* cubic N1 Ti1 (Fm-3m, No. 225), atomic O adsorbate on the (100)-oriented surface, unreconstructed, with the step along [010], on the vicinal (501) surface with terraces 10.5 Å wide, one O per 8.4 Å of step, with O at the step, bonded to 1 N of the step's foot, 1 Ti of the terrace and 1 Ti of the step's foot: PBEsol Δz above the unrelaxed step-edge atoms -0.87 Å, signed horizontal distance from the ideal, unrelaxed step edge (downhill positive) 2.73 Å, nearest O–N separation 1.46 Å